Simulation summary

## GeMg2O4Zn (space group R3m), at the lattice parameters of Mg2CdZnO4
HSE03 results
computed band gap: 2.5 eV

## As2Se3, two-dimensional crystal, uniaxial Δa/a0 = +2.4% at fixed transverse dimensions, with a the shortest lattice vector
HSE06+D3(BJ) results
computed band gap: 1.1 eV